DFT results

DD-RSH-CAM predicts that an interstitial tantalum atom in fluorite CaF₂ (remark: this charge state isn't settled) has a nearest-neighbor Ta-F distance (charge state +5) of 1.95 Å, a nearest-neighbor Ta-F distance (charge state +4) of 2.01 Å, a nearest-neighbor Ta-F distance (charge state +3) of 2.13 Å, a nearest-neighbor Ta-F distance (charge state +2) of 2.21 Å, a nearest-neighbor Ta-F distance (charge state +1) of 2.28 Å and a nearest-neighbor Ta-F distance (charge state 0) of 2.08 Å.